Computed values

With r2SCAN-D4/SMD//B3LYP-D4, we obtain for HF2⁻ attack on Si(OSiH3)3–H (molecular model of native silicon oxide) in water with rupture of the Si–H bond (3 further explicit waters, etchant at 1 mol/L, associative path) (remark: this method missed its lab check; in ωB97M-V/SMD it lies below a neighboring minimum, so is no barrier from that side) a Gibbs free energy of TS2 (Si–O bond cleavage) relative to the separated reactants at 25 °C of 61.7 kJ/mol.
Calculations on the second transition state in the aqueous cleavage of the Si-O bond of Si(OSi(OH)3)2(OH)-OSi(OH)3 (a cluster model of SiO2) by OH⁻ (3 further explicit waters, etchant at 1 mol/L, associative path; at this point: H transfer) with ωB97M-V/SMD//B3LYP-D4 yield a Si-O Wiberg bond order (bond to the leaving group) of 0.53, an intrinsic atomic orbital (IAO) charge on the Si center of 1.88 e and a charge of the departing O atom in the intrinsic atomic orbital basis of -1.02 e.
Calculations on Al_S point defect in suspended monolayer 2H-MoS2 with DFT-HSE06 (remark: such values missed their lab check) yield a transition level ε(+/0) measured from the VBM of 0.39 eV, a transition level ε(+/0) measured down from the CBM of 1.84 eV, a vacuum-referenced (+1/0) charge transition level of -5.99 eV, a transition level ε(0/-) measured from the VBM of 1.56 eV, a transition level ε(0/-) measured down from the CBM of 0.66 eV and a vacuum-referenced (0/-1) charge transition level of -4.81 eV.
With rev-vdW-DF2//r2SCAN+rVV10, we obtain for the reaction RuCp2 → C10H9Ru* + H* (by C-H scission, with the H going to the surface's N; RuCp2 = bis(cyclopentadienyl)ruthenium) at a full inhibitor layer of pyridine (bound by pyridine → C5H4N* + ½ H2; 4.5 per nm²) on bare TiN(100) (1.78 nm² cell) (remark: not checked against measurements; from a constrained structure, not a true saddle) a transition-state energy relative to the separated reactants of 3.67 eV, an Ea from the adsorbed state of 4.21 eV and an ETS(inhibited) − ETS(uninhibited), each at its best site of 3.26 eV.
Calculations on the reaction PH2* → PH* + H* (decomposition of an adsorbed fragment; the group's H moves to a surface Si atom that is two bonds from its site) at two neighbouring atoms of a step's edge (Si-PH2 and bare Si) on 4H-SiC(000-1) with single-bilayer steps and hydrogen passivation everywhere but the reaction site (2.62 nm² cell) with ωB97M-V//r2SCAN+rVV10 (remark: not checked against measurements) yield a reaction energy ΔE of -0.41 eV.
Calculations on the reaction Si-C + HF → Si-F + H-C of one molecule with one Si-C bond in H-free amorphous silicon oxycarbide with 9 at.% C (Si42C10O64 model) (at one 2.05 Å bond picked for a low transition state, with the attacked Si bonded to 2 O and 2 C, and the leaving C to 4 Si at angles of 100°, 101° and 113° to the bond) with rev-vdW-DF2 on r2SCAN+rVV10 geometries (remark: not checked against measurements; the glass is a bond-switching model) yield an energy of the pre-reaction complex relative to the gas-phase molecule and the bare glass of -0.37 eV.
Calculations on an Y atom adsorbed on free-standing defective graphene with a tetravacancy, one C and its first-neighbour shell being absent with r2SCAN+rVV10 (remark: not checked against measurements; leaving the opening costs more) yield a permeation barrier across the sheet, referenced to the lowest-energy site of 1.04 eV.
With LAK + Boltzmann transport with a constant mean free path, we obtain for hexagonal Hg3La [P63/mmc] (r2SCAN structure) (remark: not checked against measurements) a relative resistivity change in a transverse magnetic field (orbital effect, averaged over three axes, B times mean free path of 100 T nm) of 3.5 %, a relative resistivity change in a transverse magnetic field (orbital effect, averaged over three axes, B times mean free path of 1000 T nm) of 80 %, a three-axis-averaged longitudinal orbital magnetoresistance at Bλ = 100 T·nm of 1.9 % and a three-axis-averaged longitudinal orbital magnetoresistance at Bλ = 1000 T·nm of 29 %.
With r2SCAN ΔSCF on HSE06 geometries, we obtain for an O atom (bonded to 2 Si at 1.60 Å with an angle of 149°; 5.2 Å into the amorphous SiO2 from the interface) in a stack of SiO2 on Si(001) under 1.5% biaxial tension (remark: atoms' shifts narrowly missed their lab check; one small model of the interface) an O 1s CLS vs. mean BE inside a-SiO2 of -0.15 eV.
With r2SCAN+rVV10, we obtain for cluster of 4 Ni atoms on Ti(0001) (lowest form found, unreacted with the surface) (remark: this method missed its lab check; the slab's magnetism may be an artefact) an energy released per atom when isolated adatoms aggregate into the cluster (positive if exothermic) of 0.32 eV, an E_(N−1) + E1 − EN (adsorbed clusters and isolated adatom) of 0.45 eV, a per-atom energy with the bulk metal as zero of 0.05 eV, an average binding energy per atom of the supported cluster, free-atom reference (positive = bound) of 4.80 eV and an energy to split into supported clusters of 2 and 2 atoms of 0.53 eV.
Calculations on an O atom (neighbours Zn at 2.00 Å (which has 5 O), Zn at 2.05 Å (4 O), In at 2.10 Å (5 O), In at 2.12 Å (5 O); H at 2.23 Å; 2.23 Å from the defect) at interstitial H (charge -1; as H on metal; nearest metals Ga at 1.6 Å, Zn at 1.9 Å, Zn at 2.3 Å, In at 3.0 Å and Zn at 3.2 Å) in amorphous In-Ga-Zn oxide (In:Ga:Zn = 1:1:2) with HSE06 on r2SCAN geometries (remark: such values missed their lab check; a learned potential made the glass; usually not the lowest form at this charge; includes a lasting rearrangement of the glass) yield a nuclear quadrupole coupling constant C_Q of ¹⁷O of 3.33 MHz and a quadrupolar asymmetry of 0.25.
With DFT-PBEsol, we obtain for the Cl adatom on the (111) surface of cubic Ag [Fm-3m] (unreconstructed, with the A step (close-packed, with a square microfacet), on the vicinal (557) surface with terraces 14.1 Å wide, one Cl per 8.6 Å of step, with Cl at the step, in an hcp hollow, bonded to 2 Ag of the step's edge and 1 Ag of the terrace) a height relative to the unrelaxed step edge of 1.87 angstrom, a lateral position relative to the bulk-terminated step edge (lower-terrace side positive) of -0.54 angstrom and a shortest Cl-Ag interatomic distance of 2.52 angstrom.
With DFT-r2SCAN, we obtain for an O atom (bonded to 1 Ga and 2 Zn; 2.80 Å from the defect) at an O vacancy holding one H (charge +1; as H on metal; the missing O was bonded to 2 Ga and 1 Zn; nearest metals Ga at 1.9 Å, Zn at 2.7 Å, Ga at 3.1 Å, Zn at 3.2 Å and Ga at 3.3 Å) in amorphous InGaZnO4 of low density (5.24 g/cm³) (remark: such values missed their lab check; a learned potential made the glass) a nuclear quadrupole coupling constant C_Q of ¹⁷O of 5.75 MHz and a quadrupolar asymmetry of 0.48.
Calculations on an isolated neutral Mn–Cu atom pair (lowest electronic state found, classical scattering by the repulsive part of the potential, by centre-of-mass energy) with scalar-relativistic r2SCAN (remark: not checked against measurements) yield a σMT(E = 100 eV) of 3.26 Å², a σMT(E = 300 eV) of 1.98 Å², a σMT(E = 1000 eV) of 1.06 Å² and a σMT(E = 3000 eV) of 0.560 Å².
With ωB97M-V//ωB97X-D3(BJ), we obtain for the gas-phase abstraction MoF6 + SiCl3 → MoF5 + SiCl3F (remark: this method missed its lab check on transition metals' reaction enthalpies) a H(products) − H(reactants) at 298 K of -303.4 kJ/mol, a ΔrG(100 °C, 1 bar) of -312.6 kJ/mol, a ΔrG(200 °C, 1 bar) of -314.8 kJ/mol, a ΔrG(300 °C, 1 bar) of -316.9 kJ/mol and a ΔrG(400 °C, 1 bar) of -319.0 kJ/mol.
With rev-vdW-DF2, we obtain for CH3NC(CH3)NCH* + O* -> CH3NC(CH3)NC* + OH* on Ir (111) a C-H bond length in the transition state (breaking bond) of 1.33 angstrom, a H-O separation at the saddle point for the nascent bond of 1.28 angstrom, an imaginary frequency of the transition state (magnitude, rigid slab) of 1468 cm-1, a net Bader charge on the adsorbate in the activated complex of -0.87 e and a zero-point vibrational energy correction to the forward reaction barrier of -0.15 eV.
With transition-state theory with Eckart tunneling on ωB97M-V//ωB97X-D3(BJ), we obtain for the gas-phase reaction Hf(N(CH3)2)3Cp + cyclo[NHSiH2NHSiH2] → Hf(cyclo[NSiH2NHSiH2])(N(CH3)2)2Cp + HN(CH3)2 (second reactant: a molecular model of a silazane ring of two Si; surface modeled: silicon nitride) (remark: not checked against measurements; a structure keeps a stray imaginary mode) a log10 rate constant (cm3 molecule-1 s-1, 100 °C, high-P limit) of -18.2, a log10 rate constant (cm3 molecule-1 s-1, 200 °C, high-P limit) of -17.8, a log10 rate constant (cm3 molecule-1 s-1, 300 °C, high-P limit) of -17.6 and a log10 rate constant (cm3 molecule-1 s-1, 400 °C, high-P limit) of -17.4.
Calculations on the (10-12) twin boundary in WC-type MoP with DFT-r2SCAN (remark: not checked against measurements) yield a work of separation from the relaxed surface energies of the pristine crystal of 3.71 J/m2 and a single-crystal cleavage work parallel to the boundary planes of 5.07 J/m2.
Calculations on a Si atom (in C4H12NSi; bonded to 2 C and N, and to N of the surface) of reacted SiMe2(NMe2)2 (split into C4H12NSi (on Al and N) and C2H6N (on Al)) on clean AlN(10-10) (coverage 1.08 per nm²) with r2SCAN on r2SCAN+rVV10 geometries (remark: other products may be lower) yield a ground-state partial charge on Si from Bader analysis of 2.87 e, a Bader charge on Si in the core-hole state, including the charge of the hole of 2.18 e and a number of electrons gained by the adsorbate on core-hole formation from Bader analysis, which overestimates the charge transfer of 0.39.
Calculations on the reaction O-H* + Hf(OiPr)4 → O-Hf(OiPr)3* + iPrOH (Hf(OiPr)4 = tetraisopropoxohafnium) on amorphous MoO3 with 4.1 OH per nm² (a model of molybdenum's native oxide) (1.46 nm² cell, gas at 10 Pa) with transition-state theory on rev-vdW-DF2//r2SCAN+rVV10 (remark: this method missed its lab check on sticking probabilities; an upper limit; includes a rearrangement of the surface; no saddle was found; one patch of a glass that a learned potential made; with estimated vibrations) yield a log10(r_net / s⁻¹) per site at 150 °C, competing reactions neglected of 4.1, a log10(r_net / s⁻¹) per site at 250 °C, competing reactions neglected of 4.1, a log10(r_net / s⁻¹) per site at 350 °C, competing reactions neglected of 4.0 and a log10(r_net / s⁻¹) per site at 450 °C, competing reactions neglected of 3.9.
Calculations on the In_Ga defect in GaN (neutral, 1e20 defects/cm³, 300 K, relaxation-time approximation) with r2SCAN + T-matrix and Boltzmann transport (remark: this method missed its lab check) yield a phonon frequency at 50% cumulative lattice thermal conductivity of 2.4 THz and a phonon MFP Λ at κ_cum/κL = 50% of 580 nm.
With HSE06-D3(BJ)//r2SCAN+rVV10, we obtain for the reaction PH3(g) → PH2* + H* (dissociative adsorption) at the two atoms of one dimer (bare Ge and bare Ge) on clean Si(001)-2×1, with its top two layers of Ge (2.36 nm² cell) (remark: r2SCAN+rVV10 missed its lab check on barriers) an activation barrier from the adsorbed state of 1.09 eV, a transition-state energy relative to the separated reactants of -0.09 eV and a reverse activation barrier Ea(rev) of 1.51 eV.
With ωB97M-V//r2SCAN+rVV10, we obtain for Si2H6/α-cristobalite SiO2(101), single-silanol density 4.9 nm⁻² (coverage 0.61 per nm², intact) (remark: the same calculation in r2SCAN+rVV10 missed its lab check) an adsorption energy (negative if bound) of -0.39 eV.
Calculations on a Zn atom (with a share of the trapped electrons; neighbours O at 1.96, 1.96 and 2.05 Å; nearest metal In at 2.74 Å; 2.91 Å from the defect) at interstitial H (charge -1; as a hydroxyl; nearest metals Zn at 2.3 Å, Ga at 2.5 Å, Zn at 2.6 Å, In at 2.8 Å and Zn at 2.9 Å) in amorphous InGaZnO_x (In/Ga/Zn molar ratio 4/2/3) with DFT-r2SCAN (remark: a learned potential made the glass; it may ionize in a larger cell; metals trap two of the electrons, and in HSE06 such forms are almost never as stable as charge +1; includes a lasting rearrangement of the glass) yield a change in atomic-sphere s occupancy Δns (same atom, with the defect minus without) of 0.06.